First-principles data

formula & symmetry & system & functional & remark & surface energy γ [J m-2] \\
\hline
magnesium rhodium carbide Mg2Rh6C & No. 225 & (111) surface, 9.0 Å slab & r2SCAN+D3(BJ) & - & 2.37 \\
Pt-Cu compound Pt4Cu & No. 87 & (110) surface, 12.9 Å slab & MACE-MPA-0 (machine-learned potential) & - & 2.10 \\
Ti-Al compound Ti3Al7 & No. 12 & (110) surface, 7.5 Å slab & r2SCAN+rVV10 & doubtful: it includes the strain energy of another functional's geometry & 2.01 \\
V5Mo4Rh & P4/mmm & (101) surface, 11.9 Å film & r2SCAN & - & 3.14 \\
Ag4Al3 & C2/m & (100) surface, 11.0 Å film & PBEsol & - & 1.17 \\
Ta-Ir-Cu compound TaIr2Cu & No. 139 & (100) surface, 5.9 Å slab & r2SCAN & - & 3.04 \\
ferrous pyrophosphate & No. 14 & (010) surface, 4.9 Å slab & PBEsol & - & 0.58 \\
gadolinium lutetium oxide GdLuO3 & No. 62 & (001) surface, 5.6 Å slab & r2SCAN & doubtful: it includes the strain energy of another functional's geometry & 1.44 \\
Ag-Sn compound Ag3Sn & No. 194 & (0001) surface, 9.5 Å slab & PET-MAD-S 1.6 (machine-learned potential) & - & 0.72 \\
silver(II) fluoride & No. 140 & (101) surface, 8.6 Å slab & LDA & doubtful: it includes the strain energy of another functional's geometry & 0.46 \\
GeSi2O6 & No. 15 & (001) surface, 9.0 Å slab & PBEsol & - & 1.82 \\
iron nickel arsenide Fe2NiAs & No. 139 & (100) surface, 3.5 Å slab & HSE06 & doubtful: it includes the strain energy of another functional's geometry & 1.32 \\
HoRu2Si2 & I4/mmm & (100) surface, 4.1 Å film & PET-OMat-S (machine-learned potential) & - & 2.13 \\
Sc3GeTe2 & No. 15 & (010) surface, 12.0 Å slab & r2SCAN+SOC & doubtful: it includes the strain energy of another functional's geometry & 1.38 \\
Ir3Si2 & P-3m1 & (11-20) surface, 4.0 Å film & r2SCAN & - & 2.50 \\
gold silver antimonide AuAgSb & No. 216 & (110) surface, 4.5 Å slab & HSE06 & doubtful: it includes the strain energy of another functional's geometry & 0.61 \\